Simulation summary

| compound | system | theory | result |
|---|---|---|---|
| (100) surface of TiN, initially bare, with 8.4 oxygen atoms added per square nanometer | recoil ejection of O from the surface, single recoil event of 11.04 eV, outermost O knocked outward at 0° to the surface normal, 2 O-Ti bonds to the substrate, 0.71 nm² supercell at 0 K | r2SCAN molecular dynamics | surface-normal KE of O (t = 4.76 fs) 9.72 eV; surface-normal KE of O (t = 10.06 fs) 7.00 eV; surface-normal KE of O (t = 15.3 fs) 4.97 eV; surface-normal KE of O (t = 22.61 fs) 3.63 eV; surface-normal KE of O (t = 31.05 fs) 2.63 eV; surface-normal KE of O (t = 40.64 fs) 2.01 eV |
| initially bare Al(111), then modified (added O: 7.3 per nm²) | recoil ejection of O from the surface, kick along the outward normal to the O atom, which has 3 O-Al bonds to the surface and is outermost, 0.83 nm² cell at 0 K, one trajectory after a recoil of 10.56 eV | r2SCAN molecular dynamics | surface-normal KE of O (t = 57.34 fs) 1.16 eV; surface-normal KE of O (t = 72.28 fs) 0.91 eV; surface-normal KE of O (t = 88.89 fs) 0.74 eV |
| H-capped Si₀.₅Ge₀.₅(100)-(2×1) surface (one H per dimer atom) to which 6.5 O per nm² have been added | recoil ejection of O from the surface, PKA: O with 2 O–Si bonds to the surface, depth from topmost atom: 1.21 Å, E_PKA = 12.02 eV, direction: outward normal, cell: 1.22 nm², temperature: 0 K, one trajectory | r2SCAN molecular dynamics | surface-normal KE of O (t = 71.88 fs) 0.32 eV; surface-normal KE of O (t = 99.82 fs) 0.24 eV |